Calculated properties

Q: What does PBEsol give for AgLi (space group #166)?
A: The density of states within about 0.4 eV of the Fermi level is 0.280 states/eV per atom, the shear modulus (Hill average) is 12.82 GPa, the Young's modulus (Hill average) is 35.41 GPa, the elastic constant C11 is 86.77 GPa, the elastic constant C12 is 37.91 GPa and the elastic constant C13 is 24.62 GPa.

Task: estimate the PBEsol on HSE06 bands with spin–orbit coupling result for zinc-blende beryllium sulfide.
Answer: electron mobility at 300 K (mean over directions) 565.8 cm²/(V s) and hole mobility at 300 K (mean over directions) 153.6 cm²/(V s)